First-principles data

[r2SCAN+rVV10] non-crystalline Hf0.57Al0.43O1.254N0.354 (remark: a learned potential made the glass; this method failed its lab check; its conductivities tend to be low): harmonic (Allen-Feldman) thermal conductivity at 600 K = 1.03 W/mK
[r2SCAN+rVV10] non-crystalline 73.3Al2O3·17.1La2O3·9.5SiO2 (remark: a learned potential made the glass; this method failed its lab check; its conductivities tend to be low): harmonic (Allen-Feldman) thermal conductivity at 100 K = 0.429 W/mK, harmonic (Allen-Feldman) thermal conductivity at 150 K = 0.648 W/mK, harmonic (Allen-Feldman) thermal conductivity at 200 K = 0.815 W/mK, harmonic (Allen-Feldman) thermal conductivity at 250 K = 0.938 W/mK, harmonic (Allen-Feldman) thermal conductivity at 400 K = 1.15 W/mK, harmonic (Allen-Feldman) thermal conductivity at 500 K = 1.21 W/mK
[r2SCAN+rVV10] non-crystalline As17Sb13Se70 (remark: a learned potential made the glass; this method failed its lab check; its conductivities tend to be low): harmonic (Allen-Feldman) thermal conductivity at 600 K = 0.149 W/mK
[r2SCAN+rVV10] non-crystalline 71.8SiO2·17.6Al2O3·10.6GeO2 (remark: a learned potential made the glass; this method failed its lab check; its conductivities tend to be low): harmonic (Allen-Feldman) thermal conductivity at 100 K = 0.433 W/mK, harmonic (Allen-Feldman) thermal conductivity at 150 K = 0.607 W/mK, harmonic (Allen-Feldman) thermal conductivity at 200 K = 0.727 W/mK, harmonic (Allen-Feldman) thermal conductivity at 250 K = 0.814 W/mK, harmonic (Allen-Feldman) thermal conductivity at 400 K = 0.967 W/mK, harmonic (Allen-Feldman) thermal conductivity at 500 K = 1.02 W/mK